DFT results

Within PBEsol on HSE06 geometries, the silicon-germanium pair ($\mathrm{Si_{La}}$–$\mathrm{Ge_{La}}$) in hexagonal lanthanum oxide (charge +1, spin 1/2, about C1 symmetry, nucleus: La with 7 O at 2.33 to 2.76 Å, 3.44 Å from the atom with the most spin, mean of 2 alike) (remark: this charge is never the stable one) is found to have a net spin within the atom's Voronoi cell of 0.005 electrons.
Within HSE, the vacancy-tungsten pair ($\mathrm{V_{O}}$–$\mathrm{W_{Hf}}$) in monoclinic hafnium oxide (charge -2, spin 1, on the O site with 3 Hf at a mean 2.08 Å, about C1 symmetry, nucleus: Hf with 6 O at 2.06 to 2.38 Å and 1 W at 2.75 Å, 2.75 Å from the atom with the most spin) (remark: the ground state is unsure) is found to have a net spin within the atom's Voronoi cell of 0.019 electrons, a N$_s$↑ − N$_s$↓ in the atom's PAW sphere of -0.001 electrons and a d-projected spin magnetization within the atom's PAW sphere of 0.006 electrons.
Within DD-PBE0 on HSE06 geometries, the oxygen-silicon pair ($\mathrm{O_{i}}$–$\mathrm{Si_{Zr}}$) in monoclinic zirconia (P2$_1$/c, No. 14) (charge +1, spin 1/2, about C1 symmetry, nucleus: Zr with 7 O at 2.06 to 2.25 Å, 3.01 Å from the atom with the most spin) is found to have a net spin within the atom's Voronoi cell of 0.002 electrons.
Within DD-PBE0 on HSE06 geometries, rhenium replacing gallium in gallium nitride (GaN) (charge +1, spin 1/2, about Cs symmetry, nucleus: Re with 4 N at 1.93 to 2.04 Å, part of the defect and with the most spin) is found to have a net spin within the atom's Voronoi cell of 0.725 electrons.
Within DD-PBE0 on HSE06 geometries, the antimony-platinum pair ($\mathrm{Sb_{Si}}$–$\mathrm{Pt_{Si}}$) in silicon (Si) (charge 0, spin 1/2, about Cs symmetry, nucleus: Si with 4 Si at 2.35 to 2.37 Å, 5.94 Å from the atom with the most spin, mean of 2 alike) is found to have a net spin within the atom's Voronoi cell of 0.022 electrons.
Within DD-PBE0 on HSE06 geometries, palladium replacing titanium in rutile (titanium dioxide) (charge +1, spin 1/2, about C1 symmetry, nucleus: Pd with 6 O at 1.94 to 1.98 Å, part of the defect, 1.94 Å from the atom with the most spin) (remark: a lower, rearranged state exists) is found to have a net spin within the atom's Voronoi cell of 0.117 electrons.
Chromium replacing gallium in gallium phosphide (GaP) (charge 0, spin 3/2, about C3v symmetry, nucleus: Ga with 4 P at 2.35 to 2.36 Å, 3.96 Å from the atom with the most spin, mean of 3 alike) was studied in DD-PBE0 on HSE06 geometries, where its net spin within the atom's Voronoi cell equals 0.022 electrons.
Within HSE, indium on the phosphorus site in indium phosphide (InP) (charge +1, spin 3/2, about Td symmetry, nucleus: In with 3 P at 2.54 Å and 1 In at 2.84 Å, 2.84 Å from the atom with the most spin, mean of 4 alike) is found to have a net spin within the atom's Voronoi cell of 0.220 electrons, a N$_s$↑ − N$_s$↓ in the atom's PAW sphere of 0.019 electrons, a l = 1 component of the spin population in the atom's PAW sphere of 0.170 electrons and a d-projected spin magnetization within the atom's PAW sphere of 0.027 electrons.
Within HSE, silver replacing gallium in gallium arsenide (GaAs) (charge -1, spin 1/2, about C1 symmetry, nucleus: As with 4 Ga at 2.46 to 2.47 Å, 3.96 Å from the atom with the most spin) (remark: sensitive to the k-mesh) is found to have a net spin within the atom's Voronoi cell of 0.043 electrons, a N$_s$↑ − N$_s$↓ in the atom's PAW sphere of 0.002 electrons and a l = 1 component of the spin population in the atom's PAW sphere of 0.025 electrons.
Silver replacing silicon in 3C-silicon carbide (F$\bar{4}$3m, No. 216) (3C polytype, charge -1, spin 1, about C3v symmetry, nucleus: Si with 4 C at 1.81 to 1.90 Å, 3.8 Å from the atom with the most spin, mean of 3 alike) was studied in DD-PBE0 on HSE06 geometries, where its net spin within the atom's Voronoi cell equals 0.008 electrons.
Tungsten replacing hafnium in HZO (HfZrO$_4$) (Pc, No. 7) (polar orthorhombic phase, Hf and Zr in alternate (001) planes, charge +1, spin 1/2, about C1 symmetry, nucleus: Hf with 7 O at 2.02 to 2.26 Å, 3.79 Å from the atom with the most spin) was studied in DD-PBE0 on HSE06 geometries, where its net spin within the atom's Voronoi cell equals 0.003 electrons.
Within r2SCAN on HSE06 geometries, Si on N's site next to Ti on Si's site in β-Si3N4 (P63/m) (charge +2, spin 3/2, on the N site with 3 Si at a mean 1.74 Å, about Cs symmetry, nucleus: Ti with 5 N at 2.34 to 2.75 Å and 3 Si at 2.56 to 2.66 Å, part of the defect and with the most spin) (remark: the ground state is unsure) is found to have a net spin within the atom's Voronoi cell of 2.133 electrons.